Compound & Space group & Functional & Result \\
\hline
Sm2Mn12P7 & P-6 & r2SCAN & Fermi-level DOS projected onto Sm 5d orbitals (per eV per Sm atom) 0.48; Fermi-level DOS projected onto Mn 3d orbitals (per eV per Mn atom) 0.65; Fermi-level DOS projected onto P 3p orbitals (per eV per P atom) 0.093 \\
Mg2Co2Si & P4/mbm & r2SCAN & Fermi-level DOS projected onto Co 3d orbitals (per eV per Co atom) 1.29; Fermi-level DOS projected onto Si 3p orbitals (per eV per Si atom) 0.31 \\
Pt2Cu3Au2 & C2/m & r2SCAN & Fermi-level DOS projected onto Pt 5d orbitals (per eV per Pt atom) 0.49; Fermi-level DOS projected onto Cu 3d orbitals (per eV per Cu atom) 0.14; Fermi-level DOS projected onto Au 5d orbitals (per eV per Au atom) 0.10 \\
Hf5TaC4 & C2/m & r2SCAN & Fermi-level DOS projected onto Hf 5d orbitals (per eV per Hf atom) 0.76; Fermi-level DOS projected onto Ta 5d orbitals (per eV per Ta atom) 0.27; Fermi-level DOS projected onto C 2p orbitals (per eV per C atom) 0.14 \\
CuAu12Zn7 & R-3 & r2SCAN & Fermi-level DOS projected onto Cu 3d orbitals (per eV per Cu atom) 0.097; Fermi-level DOS projected onto Au 5d orbitals (per eV per Au atom) 0.062; Fermi-level DOS projected onto Zn 3d orbitals (per eV per Zn atom) 0.005 \\
V7Au & I4/mmm & r2SCAN & Fermi-level DOS projected onto V 3d orbitals (per eV per V atom) 0.66; Fermi-level DOS projected onto Au 5d orbitals (per eV per Au atom) 0.13 \\
Y5Ag2Sb & I4/mcm & r2SCAN & Fermi-level DOS projected onto Y 4d orbitals (per eV per Y atom) 1.05; Fermi-level DOS projected onto Ag 4d orbitals (per eV per Ag atom) 0.062; Fermi-level DOS projected onto Sb 5s orbitals (per eV per Sb atom) 0.016; Fermi-level DOS projected onto Sb 5p orbitals (per eV per Sb atom) 0.10 \\
ScPd8Al2 & Immm & r2SCAN & Fermi-level DOS projected onto Sc 3d orbitals (per eV per Sc atom) 0.32; Fermi-level DOS projected onto Pd 4d orbitals (per eV per Pd atom) 0.18; Fermi-level DOS projected onto Al 3p orbitals (per eV per Al atom) 0.33 \\